LiHf3Re2 in P-3m1; r²SCAN; ρ 14.54 g/cm³; energy relative to competing phases 33 meV atom⁻¹; cohesive energy of the solid 6.18 eV per atom; density of states at the Fermi level 0.58 per eV per atom
Sr2BeSi2O7 in P-421m; r²SCAN; ρ 3.90 g/cm³; energy relative to competing phases 2 meV atom⁻¹; cohesive energy of the solid 6.27 eV per atom
Sn₃ZrIn₃O₁₂ in P1, spin polarization neglected; r²SCAN; ρ 6.94 g/cm³; cohesive energy of the solid 5.03 eV per atom; density of states at the Fermi level 0.092 per eV per atom
SrB₂F₈ in P4̄n2; r²SCAN; ρ 2.56 g/cm³; energy relative to competing phases 37 meV atom⁻¹; cohesive energy of the solid 5.37 eV per atom
Ti₅B₆ in Cmmm; r²SCAN; ρ 4.59 g/cm³; energy relative to competing phases 3 meV atom⁻¹; cohesive energy of the solid 6.46 eV per atom; density of states at the Fermi level 0.36 per eV per atom
Ga₂In₄BeF₈ in I4̄m2; r2SCAN+rVV10; ρ 4.34 g/cm³; energy relative to competing phases 169 meV atom⁻¹; cohesive energy of the solid 3.95 eV per atom
Ni₁₁Ta₁₂B₁₀ in P6̄m2; r²SCAN; ρ 12.60 g/cm³; energy relative to competing phases 292 meV atom⁻¹; cohesive energy of the solid 6.68 eV per atom; density of states at the Fermi level 0.46 per eV per atom
Zn₈TeSe₂S₅ in P4̄; r²SCAN; ρ 4.71 g/cm³; cohesive energy of the solid 2.99 eV per atom
Cr23C6-type Al₃Co₂₀B₆; r²SCAN; ρ 7.83 g/cm³; energy relative to competing phases 34 meV atom⁻¹; cohesive energy of the solid 5.11 eV per atom; density of states at the Fermi level 0.86 per eV per atom
Cu₂SrSiS₄ in P3₁21; r²SCAN; ρ 3.87 g/cm³; energy relative to competing phases -13 meV atom⁻¹; cohesive energy of the solid 4.33 eV per atom; vs experiment: Cu2SrSiS4 (trigonal): density = 3.825 g/cm³ (from X-ray cell)
W₉Nb in P2/m; r²SCAN; ρ 18.05 g/cm³; energy relative to competing phases 6 meV atom⁻¹; cohesive energy of the solid 7.84 eV per atom; density of states at the Fermi level 0.36 per eV per atom
Sc₂NbWC₃H in R3m; r²SCAN; ρ 7.37 g/cm³; energy relative to competing phases 3 meV atom⁻¹; cohesive energy of the solid 6.59 eV per atom; density of states at the Fermi level 0.24 per eV per atom
ZnHf₃N in Pm3̄m; r²SCAN; ρ 12.24 g/cm³; energy relative to competing phases 182 meV atom⁻¹; cohesive energy of the solid 5.87 eV per atom; density of states at the Fermi level 0.46 per eV per atom
Ti3In in Pm-3m; r²SCAN; ρ 5.74 g/cm³; energy relative to competing phases -18 meV atom⁻¹; cohesive energy of the solid 4.31 eV per atom; density of states at the Fermi level 0.58 per eV per atom
Cd₂Sr₃Sb₂F₄ in I4/mmm; r2SCAN+rVV10; ρ 5.72 g/cm³; energy relative to competing phases 36 meV atom⁻¹; cohesive energy of the solid 4.19 eV per atom
ZrGa3 in I4/mmm; r²SCAN; ρ 7.25 g/cm³; energy relative to competing phases 12 meV atom⁻¹; cohesive energy of the solid 4.06 eV per atom; density of states at the Fermi level 0.26 per eV per atom
CuNa₇Te₂O₁₀ in P1̄; r²SCAN; ρ 4.34 g/cm³; energy relative to competing phases 44 meV atom⁻¹; cohesive energy of the solid 3.79 eV per atom
NiWTa₃Si in Cmm2; PBEsol; ρ 14.85 g/cm³; energy relative to competing phases 54 meV atom⁻¹; density of states at the Fermi level 0.79 per eV per atom
BeW₂ in I4/mcm; PBEsol; ρ 16.21 g/cm³; energy relative to competing phases 44 meV atom⁻¹; density of states at the Fermi level 0.34 per eV per atom
BeZn2P2 in P42/nmc; r²SCAN; ρ 4.01 g/cm³; energy relative to competing phases 40 meV atom⁻¹; cohesive energy of the solid 2.96 eV per atom
AlPtNd in Pnma; r²SCAN; ρ 9.71 g/cm³; energy relative to competing phases -40 meV atom⁻¹; density of states at the Fermi level 0.58 per eV per atom
Sc₂BO in P3̄m1; r²SCAN; ρ 3.95 g/cm³; energy relative to competing phases 43 meV atom⁻¹; cohesive energy of the solid 6.20 eV per atom; density of states at the Fermi level 0.27 per eV per atom
IrRu₂Nb₂ in I4/mmm; r²SCAN; ρ 12.49 g/cm³; energy relative to competing phases 153 meV atom⁻¹; cohesive energy of the solid 6.78 eV per atom; density of states at the Fermi level 0.67 per eV per atom
CrV₃B₂ in Amm2; r²SCAN; ρ 6.14 g/cm³; energy relative to competing phases 86 meV atom⁻¹; cohesive energy of the solid 5.56 eV per atom; density of states at the Fermi level 0.36 per eV per atom
ZrReSi in P4122; r²SCAN; ρ 10.45 g/cm³; energy relative to competing phases 208 meV atom⁻¹; cohesive energy of the solid 6.59 eV per atom; density of states at the Fermi level 0.81 per eV per atom
Y₂O₄ in P3₁21; r²SCAN; ρ 5.21 g/cm³; energy relative to competing phases 1 meV atom⁻¹; cohesive energy of the solid 6.50 eV per atom
W5O12 in Aem2; r²SCAN; ρ 9.25 g/cm³; energy relative to competing phases 77 meV atom⁻¹; cohesive energy of the solid 6.49 eV per atom
PtMg₂Nd in Cmcm; r²SCAN; ρ 7.09 g/cm³; energy relative to competing phases -11 meV atom⁻¹; density of states at the Fermi level 0.56 per eV per atom
AlCo₄Fe₅ in P4/mmm; r²SCAN; ρ 7.74 g/cm³; energy relative to competing phases 47 meV atom⁻¹; cohesive energy of the solid 4.79 eV per atom; density of states at the Fermi level 0.39 per eV per atom
cubic Ti₂C; r²SCAN; ρ 4.47 g/cm³; energy relative to competing phases 5 meV atom⁻¹; cohesive energy of the solid 6.41 eV per atom; density of states at the Fermi level 0.38 per eV per atom
Ga₂ZnGeP₄ in I4̄2m; r²SCAN; ρ 4.15 g/cm³; cohesive energy of the solid 3.47 eV per atom
Al₂ZrSi in I4̄m2; r²SCAN; ρ 4.38 g/cm³; energy relative to competing phases 52 meV atom⁻¹; cohesive energy of the solid 4.85 eV per atom; density of states at the Fermi level 0.21 per eV per atom